DFT results

Task: estimate the transition-state theory on HSE06-D3(BJ)//r²SCAN+rVV10 result for the reaction MoCl5 → MoCl4* + Cl* at a full inhibitor layer of pivalic acid (bound by tBuCOOH + OH* → C5H9O2* + H2O; 3.6 per nm²) on non-crystalline Al2O3 with 7.2 surface OH groups per square nanometer (at a gas pressure of 10 Pa, in a 1.11 nm² simulation cell) (remark: not checked against measurements; from a constrained structure, not a true saddle; one patch of a glass that a learned potential made; the slab has a lower form; with estimated vibrations).
Answer: base-10 logarithm of the unimolecular rate constant from the adsorbed state in s⁻¹ at 400 °C -16.4

Task: estimate the transition-state theory on rev-vdW-DF2//r²SCAN+rVV10 result for the reaction O-H* + RuO4 → O-RuO3(OH)* at a full inhibitor layer of benzotriazole (bound by benzotriazole + OH* → C6H4N3* + H2O; 2.1 per nm²), less one molecule per cell, on non-crystalline SiO2 with 4.1 surface OH groups per square nanometer (at a gas pressure of 10 Pa, in a 1.45 nm² simulation cell) (remark: not checked against measurements; one patch of a glass that a learned potential made; the reference layer relaxed to a lower form; the slab has a lower form; with estimated vibrations).
Answer: base-10 logarithm of the unimolecular rate constant from the adsorbed state in s⁻¹ at 250 °C 0.6

Task: estimate the transition-state theory on optB88-vdW//r²SCAN+rVV10 result for the reaction O-[C5H13O2Si]* + Hf(NMe2)4 → O-Hf(NMe2)3* + [C5H13O2Si]NMe2 (Hf(NMe2)4 = tetrakis(dimethylamido)hafnium) at a full inhibitor layer of trimethoxy(propyl)silane (bound by Si(nPr)(OMe)3 + H* → SiC5H13O2* + CH4O; 2.0 per nm²) on non-crystalline TiO2 with 4.1 surface OH groups per square nanometer (at a gas pressure of 10 Pa, in a 1.46 nm² simulation cell) (remark: not checked against measurements; from a constrained structure, not a true saddle; one patch of a glass that a learned potential made; with estimated vibrations).
Answer: base-10 logarithm of the unimolecular rate constant from the adsorbed state in s⁻¹ at 250 °C 0.1

Q: What does transition-state theory on rev-vdW-DF2//r²SCAN+rVV10 give for the reaction HCOOH → CHO2* + H* (by C-H scission) on bare Ru(0001) (1.01 nm² cell, gas at 10 Pa) (remark: this method missed its lab check on sticking probabilities; a lower path may exist; the saddle may be that of another motion)?
A: The base-10 logarithm of the unimolecular rate constant from the adsorbed state in s⁻¹ at 250 °C is 8.2.

Task: estimate the transition-state theory on optB88-vdW//r²SCAN+rVV10 result for the reaction MoOF3* + H2 → MoHF3(OH)* on β-Si3N4(0001) with 6.0 OH and 6.0 NH per nm², carrying the product of O-H* + MoOF4 → O-MoOF3* + HF (1.50 nm² cell, gas at 10 Pa) (remark: not checked against measurements; the precursor's own reaction is doubtful; the slab has a lower form; with estimated vibrations).
Answer: base-10 logarithm of the unimolecular rate constant from the adsorbed state in s⁻¹ at 250 °C -10.4

Task: estimate the transition-state theory on HSE06-D3(BJ)//r²SCAN+rVV10 result for the reaction Hf(NMe2)4 → HfC8H24N4(H)* (in which the surface's O-H bond parts, with what it took from the surface in brackets; Hf(NMe2)4 = tetrakis(dimethylamido)hafnium) at a full inhibitor layer of hexamethyldisilazane (bound by SiMe3(NHSiMe3) + H* → SiC3H9* + SiC3H11N; 2.5 per nm²), less one molecule per cell, on amorphous HfO2 with 6.7 OH per nm² (1.19 nm² cell, gas at 10 Pa) (remark: not checked against measurements; one patch of a glass that a learned potential made; with estimated vibrations).
Answer: base-10 logarithm of the unimolecular rate constant from the adsorbed state in s⁻¹ at 250 °C 7.7

Task: estimate the transition-state theory on rev-vdW-DF2//r²SCAN+rVV10 result for the reaction MoCl5 → MoCl4* + Cl* at a full inhibitor layer of acetylacetone (enol) (bound by Hacac + OH* → C5H7O2* + H2O; 3.0 per nm²) on hydroxylated m-ZrO2(-111) surface (4.5 bridging OH/nm²) (at a gas pressure of 10 Pa, in a 1.33 nm² simulation cell) (remark: not checked against measurements; an unconfirmed saddle; the adsorbed precursor is ionized, so this holds only at about one per cell; with estimated vibrations).
Answer: base-10 logarithm of the unimolecular rate constant from the adsorbed state in s⁻¹ at 400 °C 3.6

Q: What does transition-state theory on rev-vdW-DF2//r²SCAN+rVV10 give for the reaction [C4H9S]* + Hf(NMe2)4 → NMe2* + [C4H9S]Hf(NMe2)3 (Hf(NMe2)4 = tetrakis(dimethylamido)hafnium) at a full inhibitor layer of butanethiol (bound by BuSH → C4H9S* + ½ H2; 6.1 per nm²), less one molecule per cell, on clean (111) facet of Cu (at a gas pressure of 10 Pa, in a 1.48 nm² simulation cell) (remark: not checked against measurements; a surface atom is drawn up, over an unknown barrier; an inhibitor lifts off the surface, over an unknown barrier; from a constrained structure, not a true saddle; with estimated vibrations)?
A: The base-10 logarithm of the unimolecular rate constant from the adsorbed state in s⁻¹ at 250 °C is -21.9.

Q: What does transition-state theory on optB88-vdW//r²SCAN+rVV10 give for the reaction Hf(OtBu)4 → Hf(OtBu)3* + OtBu* (Hf(OtBu)4 = tetrakis(tert-butoxo)hafnium) at a full inhibitor layer of butylphosphonic acid (bound by BuPO3H2 → PC4H10O3* + ½ H2; 5.4 per nm²) on clean (110) facet of W (at a gas pressure of 10 Pa, in a 1.48 nm² simulation cell) (remark: not checked against measurements; a structure isn't fully relaxed; a surface atom is drawn up, over an unknown barrier; from a constrained structure, not a true saddle; the top may be a constrained point on the way into the layer; with estimated vibrations)?
A: The base-10 logarithm of the unimolecular rate constant from the adsorbed state in s⁻¹ at 250 °C is -79.3.

Q: What does transition-state theory on optB88-vdW//r²SCAN+rVV10 give for the reaction O-H* + RuO4 → O* and (RuO4·H)* on TiN(111) with θ(O) = 1 at the next N sites and θ(H) = 1/3 on top of the O (at a gas pressure of 10 Pa, in a 0.93 nm² simulation cell) (remark: r2SCAN+rVV10 missed its lab check on sticking probabilities; includes a rearrangement of the surface)?
A: The base-10 logarithm of the unimolecular rate constant from the adsorbed state in s⁻¹ at 250 °C is 12.6.

Q: What does transition-state theory on optB88-vdW//r²SCAN+rVV10 give for the reaction O-[C3H9Si]* + Ru(EtCp)2 → O-Ru(EtCp)* + [C3H9Si]EtCp (Ru(EtCp)2 = bis(ethylcyclopentadienyl)ruthenium) at a full inhibitor layer of (dimethylamino)trimethylsilane (bound by SiMe3(NMe2) + H* → SiC3H9* + C2H7N; 3.4 per nm²), less one molecule per cell, on amorphous InGaZnO4 with 6.9 OH per nm² (1.16 nm² cell, gas at 10 Pa) (remark: not checked against measurements; from a constrained structure, not a true saddle; one patch of a glass that a learned potential made; the slab has a lower form; with estimated vibrations)?
A: The base-10 logarithm of the unimolecular rate constant from the adsorbed state in s⁻¹ at 250 °C is -42.3.